DFT results

r²SCAN+rVV10 gives the reaction Hthd → C11H19O2* + H* (by C-H scission; Hthd = 2,2,6,6-tetramethyl-3,5-heptanedione (enol)) on bare Mo(110) (1.54 nm² cell) (remark: not checked against measurements) a reaction energy from the separated reactants to the adsorbed products, with the surface annealed of -3.47 eV. r²SCAN+rVV10//rev-vdW-DF2 gives SiH2N(C(CH3)(NCH3))(CH3)_ad → Me-amd_ad + SiH2_ad at the Si-terminated (011) surface of MnP-structured RhSi (b < a < c) (Me-amd: N,N'-dimethylacetamidinate) (remark: not checked against measurements) a reaction energy with each species adsorbed separately of 0.25 eV. optB88-vdW//r²SCAN+rVV10 gives the reaction O-H* + Ru(acac)2(CO)2 → O-Ru(acac)(CO)2* + Hacac (Ru(acac)2(CO)2 = bis(acetylacetonato)dicarbonylruthenium) at a full inhibitor layer of bis(dimethylamino)dimethylsilane (bound by SiMe2(NMe2)2 + H* → SiC4H12N* + C2H7N; 2.1 per nm²) on amorphous SiO2 with 4.1 OH per nm² (1.45 nm² cell) (remark: not checked against measurements; one patch of a glass that a learned potential made; the slab has a lower form) an E(adsorbed products) − E(separated reactants) of 0.12 eV and a ΔEr for non-interacting reactants going to non-interacting products of 1.41 eV. RPBE//rev-vdW-DF2 gives the H-transfer step from adsorbed CCHCHCHCH(C)O to the Ru(10-15) surface, CCHCHCHCH(C)O* → CCHCCHCH(C)O* + H* (remark: not checked against measurements) a reaction energy with each species adsorbed separately of 0.57 eV.